Computed values

[r2SCAN+D3(BJ)] tetragonal Po3Ra in P4/mbm, As on the Po site (As_{Po}) (6-fold site), 1 in 24 (remark: doubtful: the moment doesn't fit the electron count, so bands are partly filled on this k-mesh): total spin magnetic moment of the cell = 0.763 μ_B, largest local magnetic moment (spin contribution) = 0.241 μ_B
[r2SCAN+rVV10] Ba2La2CoTe2O12 in R-3, neutral O vacancy (next to 1 Co and 1 Te), 38-atom cell: total spin magnetic moment of the cell = 6 μ_B, largest local magnetic moment (spin contribution) = 2.627 μ_B
[DFT (r2SCAN)] rhombohedral CuRb5Sb2 in R-3m, Eu on the Rb site (Eu_{Rb}) (next to 8 Rb and 6 Sb), 1 in 20: total spin magnetic moment of the cell = 8 μ_B, largest local magnetic moment (spin contribution) = 7.155 μ_B
[AM05] trigonal Cd7S5Se3Zn in P3m1, neutral Cd-site vacancy (V_{Cd}) (site 3 of 7), 48-atom cell (remark: doubtful: the moment doesn't fit the electron count, so bands are partly filled on this k-mesh): total spin magnetic moment of the cell = 0.861 μ_B, largest local magnetic moment (spin contribution) = 0.192 μ_B